Within r2SCAN+rVV10 with independent particles and HSE06's gap, where absorption reaches 1 per μm, Na4BaAsP (space group R3m, No. 160) (remark: by direct transitions alone, 0.05 eV above the indirect gap) is found to have a photon energy at which the absorption coefficient reaches 1 μm⁻¹ of 1.47 eV.

Li3NbS4 (space group P-43m, No. 215) was studied in r2SCAN with independent particles and HSE06's gap, where absorption reaches 1 per μm (remark: by direct transitions alone, 0.34 eV above the indirect gap), where its photon energy at which the absorption coefficient reaches 1 μm⁻¹ equals 4.13 eV.

Within r2SCAN+rVV10 with independent particles and HSE06's gap, where absorption reaches 1 per μm, strontium orthoborate (space group R-3c, No. 167) (remark: 0.67 eV above the gap) is found to have a photon energy at which the absorption coefficient reaches 1 μm⁻¹ of 7.08 eV.

sodium tetrathiovanadate (space group I-43m, No. 217) was studied in r2SCAN+rVV10 with independent particles and HSE06's gap, where absorption reaches 1 per μm, where its photon energy at which the absorption coefficient reaches 1 μm⁻¹ equals 1.95 eV.